Calculated properties

Co₂Au₁₀In₃Sn (Cm); PET-OMat-S (machine-learned potential) (remark: doubtful: the cell and its end members may not have kept one structure); alloy formation enthalpy from the Pm parent compounds CoAu₅In₂ and CoAu₅Sn₂: 4.717 meV atom⁻¹